Calculated properties

We ran rev-vdW-DF2 on r2SCAN+rVV10 geometries on the reaction Si-C + H2O → Si-OH + H-C of one molecule with one Si-C bond in OSG (SiCOH) with a Si-CH2-Si to Si-O-Si ratio of 1:3 (Si32C16O48H32 cell) (attack on Si bonded to 3 O and 1 C, cleaving one typical 1.86 Å bond to C that carries 2 H and 2 Si, at 106°, 109° and 117° to that bond) (remark: not checked against measurements; the glass is a bond-switching model) and found that its reactant complex energy with respect to the isolated molecule and the empty glass is -0.37 eV.

When hexagonal close-packed Os is calculated with DFT-r2SCAN (remark: not checked against measurements), the EPC constant λ is 0.439, the electron–phonon transport coupling parameter λ_tr for current along a is 0.512, the λ_tr,c is 0.474 and the Allen-Dynes logarithmic average phonon frequency is 19.8 meV. Experiment gives it an electron–phonon coupling constant of 0.39 (empirical, from tunnelling, Tc and specific heat).

When Cu migration by the vacancy mechanism in TiN [Fm-3m] (on N's site, paired with a vacancy of N) is calculated with optB86b-vdW on r2SCAN geometries (remark: the same calculation in r2SCAN missed its lab check), the diffusion activation energy at constant vacancy concentration is 2.84 eV.

When the reaction O-Hf(NEt2)3* + H2O + H2O → O-Hf(NEt2)2(OH)* + HNEt2 + H2O (co-reactant's ligand exchange; following O-H* + Hf(NEt2)4 → O-Hf(NEt2)3* + HNEt2; the grafted Hf is bonded to one O and one OH of the surface) on OH-terminated α-cristobalite SiO2(101), 4.9 single SiOH/nm² (1.63 nm² surface cell) is calculated with r2SCAN+rVV10, the ZPE contribution to the surface reaction barrier E_a, referenced to the adsorbed reactant is -0.08 eV, the zero-point vibrational energy (ZPVE) correction to the TS energy, relative to the separated reactants is 0.13 eV and the zero-point correction to the co-adsorption energy of both molecules before reaction is 0.21 eV.

We ran harmonic transition-state theory on r2SCAN+rVV10//rev-vdW-DF2 on the reaction RhCp(CO)2* → RhCp(CO)* + CO* on Rh(111) precovered with 5.1 H per nm² (1.57 nm² cell) (remark: the same calculation in rev-vdW-DF2 missed its lab check on clean surfaces' barriers; the slab's lower magnetic state isn't used; may be too fast, as any rise to the separated fragments isn't counted) and found that its log10 k_fwd (s⁻¹) at 200 °C is 11.6, its log10 k_fwd (s⁻¹) at 300 °C is 11.8, its log10 k_fwd (s⁻¹) at 400 °C is 12.0 and its log10 of the unblocked reaction probability per gas-surface encounter at 300 °C (no blocking by the layer) is 0.0.

When a Ge_N center in β-Si3N4 (at the N site with 3 Si neighbors (average distance 1.74 Å), spin moment 0 μB in the +3 charge state and 1 μB in the +2 charge state, with the +2 charge state in a metastable structure) is calculated with DFT-r2SCAN (remark: it has rearranged away from the named sites; one charge is never the lowest (negative U)), the configuration coordinate displacement ΔQ for the +3/+2 transition is 3.88 amu^½ Å and the peak atomic displacement for the +3/+2 charge-state pair is 0.41 Å.

When the reaction Ru(acac)2(CO)2* → Ru(CH3C(O)CHC(CH2)O)(acac)(CO)2* + H* on Ru(0001) precovered with 12.6 Si per nm² (1.59 nm² cell, acac: acetylacetonate) is calculated with harmonic transition-state theory on rev-vdW-DF2 (remark: this method missed its lab check on clean surfaces' barriers; the surface itself rearranges; an adsorbed state may be short-lived; the layer has a lower arrangement that the search missed; the barrier may be far too high, as the path may not begin at the reactant's lowest pose; the layer rearranges into a lower form than its reference; the search may have missed a lower arrangement of the layer; only an estimate, as no saddle converged; may be too fast, as any rise to the separated fragments isn't counted), the log10 k_fwd (s⁻¹) at 200 °C is 5.6, the log10 k_fwd (s⁻¹) at 300 °C is 6.4 and the log10 k_fwd (s⁻¹) at 400 °C is 7.0.

We ran transition-state theory on HSE06-D3(BJ)//r2SCAN+rVV10 on the reaction [C2H5O]* + Hf(NMe2)4 → NMe2* + [C2H5O]Hf(NMe2)3 (Hf(NMe2)4 = tetrakis(dimethylamido)hafnium) at a full inhibitor layer of ethanol (bound by EtOH + OH* → C2H5O* + H2O; 5.4 per nm²), less one molecule per cell, on amorphous Al2O3 with 7.2 OH per nm² (1.11 nm² cell, gas at 10 Pa) (remark: not checked against measurements; from a constrained structure, not a true saddle; one patch of a glass that a learned potential made; the separated products may be too high; the slab has a lower form; with estimated vibrations) and found that its log10 of the net turnover frequency in s⁻¹ at 150 °C, neglecting competing reactions is -11.2, its log10 of the net turnover frequency in s⁻¹ at 250 °C, neglecting competing reactions is -10.1 and its log10 of the net turnover frequency in s⁻¹ at 350 °C, neglecting competing reactions is -9.3.